| formula | space group | functional | result |
|---|---|---|---|
| FeSb2Se4 | C2/m, No. 12 | r2SCAN+rVV10 | theoretical density 5.76 g/cc; formation energy with respect to competing phases 39 meV/atom; energy of cohesion 3.32 eV atom⁻¹ |
| Pb27Ti2WO33 | P1, No. 1 | r2SCAN+rVV10 | E_form -1.51 eV atom⁻¹ |